Relaxed structures from a DFT study of Al on Mo's site beside a vacancy of S in free-standing monolayer 2H-MoS2

They can include metastable forms and reference structures, such as a clean host or a free molecule. Learned potentials proposed many of the starting structures, and made any amorphous part.

A slab (AlMo35S71, charge -1, net moment 4 μB), relaxed in r2SCAN+rVV10:
107
Lattice="19.0338 0 0 -9.5169 16.4837 0 0 0 19" pbc="T T F"
S 3.221 1.836 7.948
S -7.803 15.506 7.857
S 7.802 15.507 7.857
S 6.372 1.833 8.007
S 9.517 1.83 8.025
S 12.661 1.833 8.008
S 15.811 1.837 7.95
S 4.768 4.595 8.014
S 7.935 4.581 8.027
S 11.098 4.581 8.028
S 14.264 4.595 8.016
S -1.594 4.664 7.952
S 1.592 4.664 7.952
S 6.344 7.328 8.026
S 9.516 7.322 8.028
S 12.688 7.328 8.027
S -3.18 7.355 8.017
S -0.001 7.353 8.026
S 3.178 7.355 8.016
S -4.749 10.069 8.02
S -1.582 10.079 8.026
S 1.581 10.079 8.026
S 4.747 10.068 8.02
S 7.922 10.056 8.013
S 11.111 10.056 8.013
S -6.315 12.78 7.981
S -3.151 12.805 8.014
S -0.001 12.815 8.025
S 3.15 12.806 8.014
S 6.313 12.78 7.981
S 9.516 12.776 7.961
S -4.686 15.541 7.976
S 4.686 15.542 7.977
S -1.567 15.56 8.018
S 1.567 15.56 8.018
S -0.002 1.744 8.295
Al 9.516 16.122 9.263
Mo 4.776 2.742 9.549
Mo 1.699 2.866 9.482
Mo 17.333 2.867 9.483
Mo -4.745 13.725 9.55
Mo 7.922 13.69 9.497
Mo 11.111 13.69 9.498
Mo -6.273 16.465 9.491
Mo 6.273 16.466 9.493
Mo 7.935 2.745 9.579
Mo 11.098 2.745 9.58
Mo 14.257 2.742 9.55
Mo -3.175 5.524 9.561
Mo -0.001 5.507 9.558
Mo 3.173 5.524 9.56
Mo 6.346 5.498 9.578
Mo 9.516 5.495 9.585
Mo 12.686 5.498 9.579
Mo -4.76 8.249 9.583
Mo 4.758 8.249 9.582
Mo 7.929 8.24 9.58
Mo 11.103 8.24 9.58
Mo -1.591 8.256 9.582
Mo 1.589 8.255 9.581
Mo -6.335 10.983 9.566
Mo -3.168 10.988 9.581
Mo -0.001 10.992 9.587
Mo 3.167 10.988 9.581
Mo 6.334 10.983 9.566
Mo 9.516 10.98 9.553
Mo -1.581 13.733 9.579
Mo 1.58 13.733 9.579
Mo 4.744 13.725 9.55
Mo -3.152 16.48 9.563
Mo -0.001 16.481 9.581
Mo 3.151 16.48 9.564
S -7.97 15.655 10.96
S 7.97 15.654 10.959
S 3.137 1.805 11.07
S 6.34 1.828 11.124
S 9.516 1.829 11.139
S 12.692 1.828 11.125
S 15.894 1.806 11.072
S -1.583 4.579 11.118
S 1.582 4.578 11.117
S 4.75 4.572 11.113
S 7.927 4.578 11.137
S 11.104 4.578 11.138
S 14.282 4.573 11.115
S -3.175 7.335 11.137
S 0 7.329 11.126
S 3.174 7.334 11.136
S 6.344 7.327 11.137
S 9.516 7.329 11.138
S 12.688 7.327 11.138
S -4.761 10.081 11.137
S -1.587 10.078 11.143
S 1.586 10.078 11.143
S 4.759 10.08 11.136
S 7.931 10.081 11.122
S 11.101 10.081 11.122
S -6.359 12.834 11.099
S -3.177 12.822 11.129
S -0.001 12.822 11.141
S 3.175 12.822 11.129
S 6.358 12.834 11.099
S 9.516 12.835 11.076
S -4.754 15.56 11.097
S -1.586 15.566 11.134
S 1.585 15.565 11.135
S 4.753 15.56 11.097

A slab (AlMo35S71, charge -1, net moment 2 μB), relaxed in HSE06:
107
Lattice="18.902 0 0 -9.451 16.3696 0 0 0 19" pbc="T T F"
S -7.754 15.401 7.849
S 7.733 15.383 7.866
S 6.322 1.831 8.023
S 9.452 1.821 8.041
S 12.581 1.822 8.024
S 15.719 1.825 7.973
S 3.191 1.851 7.975
S -1.579 4.625 7.96
S 1.609 4.569 8.002
S 4.738 4.573 8.042
S 7.881 4.556 8.05
S 11.025 4.552 8.048
S 14.171 4.564 8.033
S -3.154 7.301 8.036
S 0.009 7.291 8.043
S 3.154 7.284 8.049
S 12.604 7.278 8.046
S -4.716 10 8.038
S -1.571 10.005 8.042
S 1.57 10.001 8.047
S 4.711 9.987 8.043
S 7.866 9.983 8.035
S 11.037 9.986 8.033
S -6.275 12.697 7.995
S -3.135 12.72 8.029
S -0.002 12.723 8.04
S 3.126 12.71 8.031
S 6.262 12.679 7.994
S 9.452 12.683 7.98
S -4.662 15.444 7.978
S 4.65 15.429 7.989
S -1.558 15.453 8.028
S 1.555 15.451 8.032
S 6.301 7.278 8.053
S 9.453 7.273 8.051
S -0.003 1.718 8.251
Al 9.451 15.99 9.255
Mo 3.22 0.025 9.475
Mo 1.622 2.788 9.508
Mo -1.637 2.859 9.49
Mo 7.859 13.58 9.503
Mo 11.032 13.599 9.501
Mo 6.227 16.344 9.495
Mo 4.74 2.741 9.562
Mo 7.881 2.731 9.587
Mo 11.026 2.727 9.588
Mo 14.169 2.728 9.556
Mo -3.145 5.481 9.572
Mo 0.008 5.452 9.568
Mo 3.149 5.471 9.595
Mo 6.307 5.464 9.598
Mo 9.455 5.458 9.599
Mo 12.605 5.46 9.59
Mo -4.723 8.192 9.593
Mo -1.575 8.191 9.589
Mo 1.579 8.189 9.597
Mo 4.723 8.183 9.602
Mo 7.877 8.183 9.596
Mo 11.031 8.183 9.593
Mo -6.29 10.913 9.576
Mo -3.147 10.913 9.588
Mo -0.002 10.912 9.594
Mo 3.143 10.906 9.593
Mo 6.285 10.9 9.578
Mo 9.452 10.902 9.564
Mo -4.722 13.642 9.552
Mo -1.573 13.64 9.583
Mo 1.567 13.635 9.586
Mo 4.708 13.626 9.557
Mo -3.135 16.366 9.561
Mo -0.003 16.367 9.586
Mo 3.13 16.364 9.569
S -7.933 15.581 10.948
S 7.901 15.527 10.954
S 3.125 1.82 11.066
S 6.297 1.813 11.118
S 9.452 1.816 11.136
S 12.613 1.814 11.121
S 15.805 1.795 11.054
S -1.556 4.549 11.127
S 1.558 4.523 11.125
S 4.726 4.543 11.13
S 7.879 4.544 11.143
S 11.034 4.544 11.14
S 14.191 4.539 11.117
S -3.148 7.28 11.137
S 0.002 7.265 11.127
S 6.304 7.278 11.149
S 9.456 7.279 11.145
S 12.606 7.277 11.141
S -4.726 10.014 11.137
S -1.577 10.005 11.141
S 1.571 10.005 11.146
S 4.723 10.006 11.143
S 7.878 10.013 11.127
S 11.028 10.015 11.125
S -3.162 12.742 11.122
S -0.005 12.733 11.138
S 3.151 12.732 11.128
S 6.309 12.738 11.101
S -6.319 12.758 11.097
S 9.453 12.75 11.072
S -4.74 15.476 11.083
S -1.582 15.46 11.128
S 1.572 15.458 11.131
S 4.719 15.451 11.095
S 3.148 7.276 11.151

A slab (AlMo35S71, charge -1), relaxed in HSE06:
107
Lattice="18.902 0 0 -9.451 16.3696 0 0 0 19" pbc="T T F"
S -7.756 15.397 7.864
S 7.755 15.397 7.866
S 6.321 1.836 8.008
S 9.451 1.827 8.022
S 12.58 1.836 8.008
S 15.701 1.849 7.964
S 3.2 1.85 7.963
S -1.611 4.565 7.989
S 1.61 4.565 7.989
S 4.739 4.578 8.029
S 7.88 4.563 8.034
S 11.021 4.562 8.035
S 14.163 4.577 8.029
S -3.154 7.286 8.032
S 0 7.268 8.031
S 3.153 7.286 8.032
S 6.301 7.285 8.038
S 9.451 7.282 8.04
S 12.601 7.285 8.038
S -4.714 9.993 8.028
S -1.571 9.995 8.029
S 1.57 9.995 8.029
S 4.712 9.993 8.028
S 7.867 9.993 8.025
S 11.034 9.993 8.025
S -6.267 12.692 7.984
S -3.133 12.716 8.013
S 0 12.72 8.019
S 3.132 12.716 8.013
S 6.266 12.691 7.984
S 9.451 12.696 7.985
S -4.664 15.445 7.97
S 4.663 15.445 7.971
S -1.558 15.454 8.008
S 1.557 15.454 8.008
S 0 1.663 8.38
Al 9.451 15.904 9.317
Mo 3.222 0.035 9.469
Mo 15.679 0.033 9.47
Mo 1.64 2.787 9.502
Mo 17.261 2.788 9.502
Mo -7.847 13.591 9.505
Mo -4.715 13.637 9.541
Mo 4.713 13.636 9.541
Mo 7.845 13.59 9.505
Mo -3.131 16.368 9.545
Mo 3.131 16.368 9.545
Mo 9.451 0 9.563
Mo 4.743 2.746 9.552
Mo 7.881 2.735 9.571
Mo 11.021 2.735 9.571
Mo 14.158 2.745 9.552
Mo -0.001 5.432 9.562
Mo -3.151 5.475 9.582
Mo 3.15 5.475 9.582
Mo 6.306 5.469 9.584
Mo 9.451 5.465 9.586
Mo 12.596 5.469 9.584
Mo -4.722 8.188 9.586
Mo -1.576 8.181 9.58
Mo 1.575 8.181 9.58
Mo 4.721 8.188 9.586
Mo 7.873 8.19 9.585
Mo 11.028 8.19 9.585
Mo -6.284 10.909 9.567
Mo -3.142 10.908 9.574
Mo -0.001 10.908 9.575
Mo 3.141 10.908 9.574
Mo 6.283 10.909 9.568
Mo 9.45 10.908 9.559
Mo -1.569 13.638 9.563
Mo 1.568 13.638 9.563
S -7.89 15.544 10.971
S 7.889 15.543 10.97
S 3.139 1.816 11.062
S 6.302 1.815 11.103
S 9.451 1.817 11.117
S 12.599 1.815 11.103
S 15.763 1.815 11.063
S -1.567 4.522 11.115
S 1.566 4.522 11.115
S 4.728 4.55 11.118
S 7.877 4.548 11.129
S 11.025 4.548 11.129
S 14.173 4.55 11.118
S -3.147 7.28 11.136
S -0.001 7.25 11.115
S 3.146 7.28 11.136
S 6.3 7.284 11.135
S 9.451 7.285 11.133
S 12.601 7.284 11.135
S -4.719 10.012 11.127
S -1.572 10.001 11.126
S 1.571 10.001 11.126
S 4.718 10.011 11.127
S 7.873 10.019 11.118
S 11.028 10.02 11.118
S -6.299 12.746 11.096
S -3.152 12.739 11.107
S -0.001 12.733 11.116
S 3.151 12.739 11.107
S 6.298 12.745 11.096
S 9.451 12.755 11.066
S -4.73 15.476 11.067
S -1.576 15.46 11.108
S 1.575 15.46 11.108
S 4.729 15.475 11.067

A slab (AlMo35S71, charge -2, net moment 1 μB), relaxed in r2SCAN+rVV10:
107
Lattice="19.0338 0 0 -9.5169 16.4837 0 0 0 19" pbc="T T F"
S -7.809 15.502 7.851
S 7.81 15.503 7.851
S 6.359 1.84 8.015
S 9.517 1.835 8.032
S 12.674 1.84 8.016
S 3.197 1.868 7.962
S 15.836 1.868 7.962
S -1.602 4.595 7.983
S 1.602 4.594 7.984
S 4.762 4.601 8.031
S 7.931 4.586 8.041
S 11.102 4.586 8.041
S 14.272 4.601 8.031
S -3.171 7.333 8.031
S 0 7.333 8.026
S 3.17 7.332 8.031
S 6.341 7.329 8.04
S 9.517 7.327 8.042
S 12.692 7.329 8.04
S -4.744 10.061 8.027
S -1.581 10.069 8.028
S 1.581 10.069 8.028
S 4.743 10.06 8.027
S 7.921 10.061 8.023
S 11.112 10.061 8.023
S -6.306 12.779 7.978
S -3.152 12.805 8.015
S 0 12.811 8.023
S 3.152 12.805 8.015
S 6.306 12.779 7.978
S 9.516 12.789 7.974
S -4.696 15.553 7.969
S -1.568 15.56 8.015
S 1.568 15.561 8.015
S 4.696 15.553 7.97
S 0 1.696 8.244
Al 9.517 16.101 9.266
Mo 3.241 0.028 9.475
Mo 15.793 0.028 9.476
Mo -1.617 2.809 9.512
Mo 1.616 2.807 9.512
Mo -7.899 13.692 9.499
Mo -4.747 13.73 9.547
Mo 4.746 13.73 9.548
Mo 7.899 13.692 9.499
Mo 7.931 2.748 9.586
Mo 11.102 2.748 9.586
Mo 4.761 2.755 9.558
Mo 14.272 2.755 9.558
Mo -3.159 5.507 9.585
Mo 0 5.483 9.56
Mo 3.159 5.506 9.585
Mo 6.342 5.501 9.594
Mo 9.517 5.497 9.597
Mo 12.691 5.501 9.594
Mo -4.75 8.242 9.593
Mo -1.585 8.243 9.586
Mo 1.585 8.243 9.586
Mo 4.75 8.242 9.593
Mo 7.927 8.245 9.592
Mo 11.106 8.245 9.591
Mo -6.326 10.986 9.571
Mo -3.163 10.985 9.582
Mo 0 10.986 9.585
Mo 3.163 10.985 9.582
Mo 6.326 10.986 9.572
Mo 9.516 10.988 9.56
Mo -1.579 13.732 9.576
Mo 1.579 13.732 9.576
Mo -3.156 16.474 9.559
Mo 0 16.479 9.58
Mo 3.156 16.475 9.56
S -7.976 15.663 10.949
S 7.977 15.663 10.949
S 3.125 1.823 11.068
S 6.333 1.823 11.123
S 9.517 1.827 11.139
S 12.7 1.823 11.123
S 15.908 1.823 11.069
S -1.555 4.551 11.132
S 1.554 4.551 11.131
S 4.747 4.572 11.132
S 7.927 4.576 11.147
S 11.107 4.576 11.148
S 14.287 4.573 11.132
S -3.163 7.324 11.148
S 0 7.309 11.128
S 3.163 7.324 11.148
S 6.34 7.331 11.149
S 9.517 7.334 11.148
S 12.693 7.332 11.149
S -4.752 10.08 11.141
S -1.583 10.072 11.143
S 1.583 10.072 11.143
S 4.752 10.08 11.141
S 7.93 10.092 11.129
S 11.104 10.092 11.128
S -6.348 12.839 11.105
S -3.176 12.826 11.125
S 0 12.82 11.137
S 3.176 12.826 11.125
S 6.348 12.839 11.105
S 9.517 12.853 11.071
S -4.771 15.578 11.087
S -1.589 15.564 11.131
S 1.588 15.564 11.131
S 4.771 15.578 11.087

A slab (AlMo35S71, charge -2, net moment 3 μB), relaxed in r2SCAN+rVV10:
107
Lattice="19.0338 0 0 -9.5169 16.4837 0 0 0 19" pbc="T T F"
S 15.809 1.836 7.949
S 3.243 1.852 7.945
S -1.589 4.66 7.949
S -7.818 15.516 7.852
S 7.802 15.503 7.859
S 6.379 1.831 8.013
S 9.519 1.829 8.033
S 12.661 1.83 8.012
S 1.594 4.648 7.951
S 4.769 4.599 8.023
S 7.936 4.582 8.037
S 11.101 4.581 8.038
S 14.268 4.594 8.022
S 0.001 7.349 8.027
S 6.345 7.33 8.035
S 9.518 7.325 8.039
S 12.69 7.329 8.036
S -3.177 7.354 8.023
S 3.176 7.354 8.019
S -4.749 10.071 8.029
S -1.582 10.079 8.031
S 1.579 10.079 8.03
S 4.745 10.067 8.026
S 7.921 10.059 8.022
S 11.112 10.06 8.023
S -6.316 12.788 7.985
S -3.153 12.808 8.019
S -0.002 12.813 8.029
S 3.147 12.803 8.017
S 6.308 12.778 7.981
S 9.518 12.781 7.97
S -4.692 15.547 7.973
S 4.683 15.538 7.974
S -1.566 15.557 8.02
S 1.565 15.557 8.021
S 0.005 1.727 8.298
Al 9.518 16.132 9.265
Mo 3.246 0.015 9.484
Mo 1.717 2.838 9.478
Mo 17.339 2.858 9.472
Mo 7.912 13.686 9.5
Mo 11.114 13.697 9.502
Mo 6.267 16.465 9.488
Mo 4.782 2.741 9.553
Mo 7.939 2.745 9.587
Mo 11.101 2.743 9.587
Mo 14.26 2.737 9.551
Mo -3.166 5.522 9.564
Mo 0.005 5.501 9.556
Mo 3.163 5.527 9.562
Mo 6.348 5.5 9.586
Mo 9.518 5.495 9.595
Mo 12.69 5.497 9.586
Mo 4.755 8.248 9.588
Mo 7.929 8.243 9.589
Mo 11.106 8.243 9.59
Mo -4.757 8.25 9.59
Mo -1.588 8.254 9.586
Mo 1.59 8.255 9.584
Mo -6.333 10.991 9.574
Mo -3.166 10.989 9.586
Mo -0.001 10.991 9.591
Mo 3.164 10.987 9.585
Mo 6.329 10.984 9.572
Mo 9.515 10.984 9.561
Mo -4.748 13.731 9.552
Mo -1.58 13.732 9.583
Mo 1.578 13.73 9.583
Mo 4.741 13.723 9.552
Mo -3.15 16.472 9.564
Mo 0 16.477 9.586
Mo 3.15 16.474 9.565
S -7.993 15.685 10.954
S 7.965 15.654 10.955
S 3.15 1.807 11.079
S 6.344 1.821 11.127
S 9.519 1.826 11.144
S 12.697 1.822 11.128
S 15.905 1.802 11.068
S -1.57 4.565 11.115
S 1.582 4.558 11.113
S 4.745 4.574 11.114
S 7.928 4.577 11.145
S 11.109 4.576 11.144
S 14.291 4.568 11.116
S -3.169 7.33 11.141
S 0.002 7.32 11.126
S 3.168 7.33 11.141
S 6.342 7.328 11.144
S 9.517 7.331 11.146
S 12.692 7.327 11.145
S -4.759 10.084 11.143
S -1.586 10.076 11.148
S 1.584 10.076 11.147
S 4.755 10.08 11.142
S 7.929 10.086 11.129
S 11.102 10.088 11.129
S -6.36 12.847 11.104
S -3.179 12.827 11.131
S -0.001 12.821 11.145
S 3.174 12.822 11.132
S 6.352 12.835 11.105
S 9.517 12.845 11.078
S -4.766 15.571 11.093
S -1.588 15.563 11.139
S 1.586 15.562 11.138
S 4.754 15.559 11.097

A slab (AlMo35S71, charge -2, net moment 1 μB), relaxed in HSE06:
107
Lattice="18.902 0 0 -9.451 16.3696 0 0 0 19" pbc="T T F"
S -7.75 15.392 7.859
S 7.755 15.394 7.859
S 6.317 1.828 8.019
S 9.45 1.822 8.036
S 12.58 1.826 8.02
S 3.178 1.852 7.967
S 15.713 1.857 7.961
S -1.591 4.578 7.974
S 1.597 4.557 7.993
S 4.731 4.57 8.037
S 7.877 4.556 8.046
S 11.023 4.555 8.045
S 14.169 4.572 8.032
S -3.15 7.289 8.031
S 0.002 7.283 8.03
S 3.149 7.279 8.04
S 6.298 7.279 8.048
S 9.45 7.277 8.048
S 12.603 7.28 8.044
S -4.711 9.993 8.032
S -1.569 10.001 8.033
S 1.571 9.998 8.036
S 4.711 9.989 8.036
S 7.867 9.991 8.031
S 11.036 9.992 8.029
S -6.262 12.69 7.985
S -3.129 12.716 8.02
S 0.001 12.721 8.029
S 3.131 12.716 8.022
S 6.263 12.69 7.987
S 9.451 12.7 7.985
S -4.658 15.442 7.973
S 4.665 15.446 7.978
S -1.555 15.452 8.02
S 1.558 15.452 8.021
S -0.006 1.703 8.216
Al 9.45 16.009 9.267
Mo 3.225 0.024 9.47
Mo 15.684 0.034 9.475
Mo 1.598 2.776 9.501
Mo 17.276 2.797 9.497
Mo -7.843 13.594 9.5
Mo -4.712 13.635 9.546
Mo 4.714 13.635 9.547
Mo 7.845 13.594 9.501
Mo 4.731 2.738 9.555
Mo 7.876 2.73 9.582
Mo 11.023 2.73 9.582
Mo 14.168 2.737 9.551
Mo -0.003 5.444 9.554
Mo -3.139 5.474 9.573
Mo 3.139 5.464 9.586
Mo 6.3 5.463 9.592
Mo 9.451 5.46 9.595
Mo 12.601 5.464 9.588
Mo -4.718 8.187 9.588
Mo -1.574 8.187 9.581
Mo 1.574 8.184 9.585
Mo 4.718 8.183 9.593
Mo 7.873 8.187 9.591
Mo 11.03 8.188 9.589
Mo -6.281 10.909 9.57
Mo -3.141 10.909 9.579
Mo 0.001 10.909 9.584
Mo 3.142 10.908 9.582
Mo 6.283 10.909 9.572
Mo 9.452 10.91 9.56
Mo -1.568 13.637 9.574
Mo 1.568 13.637 9.575
Mo -3.132 16.361 9.555
Mo 0 16.365 9.577
Mo 3.132 16.361 9.557
S -7.914 15.554 10.942
S 7.922 15.552 10.944
S 3.109 1.813 11.055
S 6.29 1.811 11.111
S 9.45 1.815 11.128
S 12.611 1.812 11.111
S 15.79 1.809 11.057
S -1.551 4.521 11.114
S 1.54 4.514 11.114
S 4.716 4.539 11.123
S 7.873 4.544 11.137
S 11.031 4.545 11.135
S 14.188 4.544 11.115
S -3.141 7.274 11.133
S -0.002 7.255 11.116
S 3.14 7.271 11.14
S 6.298 7.28 11.141
S 9.452 7.283 11.138
S 12.606 7.281 11.137
S -4.718 10.01 11.13
S -1.572 10.001 11.132
S 1.572 10.001 11.134
S 4.72 10.009 11.133
S 7.875 10.021 11.12
S 11.029 10.021 11.119
S -6.302 12.749 11.096
S -3.153 12.737 11.114
S 0 12.731 11.127
S 3.155 12.738 11.116
S 6.304 12.749 11.097
S 9.452 12.763 11.062
S -4.734 15.471 11.076
S -1.577 15.457 11.12
S 1.577 15.457 11.121
S 4.739 15.472 11.076

A slab (AlMo35S71, charge -2, net moment 3 μB), relaxed in HSE06:
107
Lattice="18.902 0 0 -9.451 16.3696 0 0 0 19" pbc="T T F"
S 3.237 1.844 7.944
S -7.766 15.409 7.861
S 7.736 15.384 7.874
S 6.341 1.817 8.019
S 9.455 1.815 8.038
S 12.573 1.816 8.017
S 15.7 1.813 7.952
S 11.024 4.549 8.042
S -1.58 4.636 7.951
S 1.586 4.617 7.954
S 4.74 4.57 8.028
S 7.884 4.55 8.041
S 14.168 4.562 8.026
S -3.156 7.304 8.03
S 0.002 7.297 8.035
S 3.154 7.305 8.023
S 6.302 7.28 8.04
S 9.453 7.275 8.044
S 12.602 7.279 8.041
S -4.716 10.002 8.036
S -1.572 10.007 8.039
S 1.567 10.007 8.037
S 4.71 9.995 8.032
S 7.866 9.989 8.028
S 11.035 9.992 8.031
S -6.272 12.701 7.993
S -3.132 12.718 8.027
S -0.003 12.722 8.036
S 3.123 12.711 8.025
S 6.259 12.683 7.99
S 9.454 12.695 7.984
S -4.66 15.442 7.981
S -1.555 15.447 8.026
S 1.552 15.447 8.028
S 4.644 15.423 7.983
S 0.009 1.735 8.26
Al 9.454 16.04 9.266
Mo 3.227 0.03 9.481
Mo 14.16 2.718 9.547
Mo 1.721 2.804 9.471
Mo 17.225 2.84 9.462
Mo 7.849 13.583 9.504
Mo 11.04 13.602 9.504
Mo 6.217 16.338 9.49
Mo 4.757 2.725 9.55
Mo 7.888 2.727 9.584
Mo 11.025 2.724 9.583
Mo -3.148 5.483 9.561
Mo 0.006 5.461 9.554
Mo 3.145 5.491 9.556
Mo 6.307 5.463 9.582
Mo 9.454 5.457 9.591
Mo 12.602 5.459 9.583
Mo -4.725 8.192 9.588
Mo -1.577 8.195 9.585
Mo 1.579 8.196 9.582
Mo 4.721 8.19 9.585
Mo 7.875 8.186 9.586
Mo 11.029 8.185 9.587
Mo -6.29 10.915 9.573
Mo -3.144 10.912 9.586
Mo -0.002 10.912 9.59
Mo 3.14 10.908 9.584
Mo 6.282 10.904 9.572
Mo 9.449 10.907 9.561
Mo -4.716 13.636 9.551
Mo -1.569 13.636 9.582
Mo 1.566 13.633 9.582
Mo 4.703 13.623 9.553
Mo -3.125 16.356 9.562
Mo 0 16.362 9.584
Mo 3.125 16.359 9.564
S -7.943 15.578 10.946
S 7.894 15.528 10.952
S 3.146 1.795 11.073
S 6.305 1.809 11.116
S 9.455 1.813 11.133
S 12.61 1.811 11.117
S 15.793 1.789 11.052
S -1.561 4.535 11.103
S 1.582 4.522 11.095
S 4.716 4.546 11.101
S 7.875 4.546 11.133
S 11.032 4.544 11.133
S 14.191 4.535 11.105
S -3.148 7.278 11.131
S 0.004 7.266 11.117
S 3.147 7.278 11.13
S 6.299 7.277 11.133
S 9.452 7.28 11.135
S 12.604 7.275 11.135
S -4.726 10.013 11.133
S -1.576 10.004 11.139
S 1.572 10.003 11.138
S 4.72 10.005 11.133
S 7.874 10.014 11.12
S 11.025 10.017 11.12
S -3.158 12.738 11.121
S -0.003 12.73 11.136
S 3.148 12.728 11.125
S 6.302 12.737 11.1
S -6.314 12.757 11.097
S 9.453 12.755 11.069
S 4.713 15.447 11.092
S -4.735 15.467 11.082
S -1.576 15.454 11.13
S 1.572 15.453 11.129

A slab (AlMo35S71, charge +2, net moment 1 μB), relaxed in HSE06:
107
Lattice="18.902 0 0 -9.451 16.3696 0 0 0 19" pbc="T T F"
S -7.733 15.374 7.854
S 7.736 15.377 7.856
S 3.19 1.836 7.979
S 6.322 1.841 8.006
S 9.451 1.829 8.021
S 12.578 1.84 8.007
S 15.711 1.841 7.98
S -1.615 4.592 7.99
S 1.615 4.596 7.986
S 4.744 4.572 8.03
S 7.882 4.561 8.034
S 11.02 4.561 8.035
S 14.157 4.571 8.033
S -3.16 7.286 8.041
S -0.001 7.273 8.046
S 3.158 7.287 8.04
S 6.303 7.279 8.036
S 9.451 7.274 8.037
S 12.598 7.278 8.037
S -4.714 9.984 8.03
S -1.572 9.993 8.035
S 1.57 9.994 8.035
S 4.712 9.985 8.029
S 7.867 9.98 8.017
S 11.033 9.98 8.019
S -6.248 12.669 7.976
S -3.127 12.712 8.016
S -0.001 12.72 8.023
S 3.126 12.712 8.014
S 6.248 12.67 7.976
S 9.452 12.689 7.972
S -4.649 15.437 7.964
S 4.649 15.438 7.966
S -1.557 15.458 8.012
S 1.556 15.458 8.012
S 0.003 1.73 8.331
Al 9.455 15.988 9.252
Mo 6.314 0.006 9.549
Mo 12.585 0.007 9.549
Mo -1.642 2.852 9.52
Mo 1.64 2.86 9.517
Mo -7.821 13.575 9.491
Mo -4.713 13.637 9.542
Mo 4.711 13.635 9.542
Mo 7.819 13.58 9.491
Mo -6.218 16.354 9.473
Mo 6.222 16.357 9.473
Mo 9.45 0.006 9.568
Mo 4.748 2.743 9.559
Mo 7.882 2.734 9.574
Mo 11.019 2.734 9.574
Mo 14.153 2.741 9.561
Mo 0 5.432 9.579
Mo -3.16 5.472 9.595
Mo 3.159 5.473 9.593
Mo 6.308 5.467 9.588
Mo 9.45 5.462 9.588
Mo 12.593 5.467 9.589
Mo -1.58 8.182 9.591
Mo 1.579 8.183 9.59
Mo 4.729 8.184 9.59
Mo 7.875 8.184 9.584
Mo 11.026 8.183 9.585
Mo 14.171 8.184 9.592
Mo -6.292 10.898 9.568
Mo -3.146 10.906 9.58
Mo -0.001 10.908 9.584
Mo 3.144 10.907 9.579
Mo 6.291 10.898 9.566
Mo 9.449 10.903 9.553
Mo -1.569 13.64 9.568
Mo 1.568 13.64 9.568
S -7.894 15.535 10.946
S 7.896 15.533 10.944
S 9.452 12.756 11.049
S 3.119 1.815 11.057
S 6.305 1.819 11.112
S 9.45 1.82 11.125
S 12.594 1.818 11.114
S 15.78 1.817 11.061
S 4.739 4.546 11.127
S 7.88 4.547 11.135
S 11.02 4.547 11.135
S 14.161 4.545 11.129
S -1.578 4.552 11.145
S 1.578 4.553 11.146
S -3.158 7.284 11.146
S 0 7.261 11.129
S 3.158 7.285 11.144
S 6.307 7.281 11.142
S 9.45 7.279 11.138
S 12.593 7.28 11.143
S -4.725 10.007 11.133
S -1.575 10.004 11.137
S 1.574 10.004 11.136
S 4.724 10.008 11.132
S 7.878 10.01 11.12
S 11.021 10.011 11.12
S -6.294 12.734 11.095
S -3.151 12.738 11.113
S -0.001 12.736 11.125
S 3.149 12.737 11.113
S 6.292 12.734 11.095
S -4.717 15.466 11.081
S -1.576 15.465 11.113
S 1.574 15.465 11.113
S 4.717 15.466 11.079
